DFT results

vdW-DF3-opt1 gives Y$_{3}$CuAl$_{5}$ (P-62m) a mean density of states in a window of roughly ±0.2 eV centred on E$_{F}$ of 0.428 states/eV per atom.